- K3SrCe2O6 (potassium strontium cerium oxide) in C2/m, monoclinic: HSE06 theoretical direct band gap 0.55 eV
- ScTe2 in C2/m: r2SCAN+rVV10 shear modulus 26.0 GPa, E 68.5 GPa, Poisson's ratio 0.31, D_calc 6.28 g/cm³, inverse volume compressibility 60.9 GPa, Ranganathan–Ostoja-Starzewski anisotropy index 3.3